When a two-dimensional (2D) nanosheet of Sn3SiGeC3 [P3m1] (1 monolayer) is calculated with rev-vdW-DF2, the formation energy is 0.47 eV/atom.
When normal spinel magnesium aluminum oxide is calculated with DFT-PBE, the static dielectric constant is 8.5. Measurements on it find a static permittivity of 8 (spinel, 298 K, at 1 MHz).
When a neutral vacancy on the W sublattice (site 3 of 3) in W3MoSSe7 [P3m1] (supercell of 36 atoms) is calculated with DFT-PBE, the calculated gap between filled and empty levels is 0.000 eV.
When As substituting for Sn (next to 3 Ge and 1 Si) in Sn2Ge5Si [P3m1] (1 out of 8) is calculated with DFT-r2SCAN (remark: doubtful: it includes the strain energy of another functional's geometry), the substitution energy is 0.28 eV.
When the (110) face of caesium telluride (Cs2Te) [Pnma] (thickness t = 9.7 Å) is calculated with DFT-PBEsol, the calculated smallest direct gap is 1.640 eV. Experiment gives bulk Cs2Te (Pnma) a band gap of 3.3 eV.
We ran DFT (LDA) on Cu substituting for Ni in CoNiSi4 [R-3m] (1 out of 4) (remark: doubtful: it includes the strain energy of another functional's geometry) and found that its substitution energy is 1.96 eV.
We ran DFT-HSE06 on a two-dimensional (2D) nanosheet of HfSeTe (remark: doubtful) and found that its electron affinity is 4.61 eV.
We ran PET-OMAD-S (machine-learned potential) on Si substituting for Ir in IrO2 [P42/mnm] (1 in 8) and found that its substitution energy is -4.74 eV.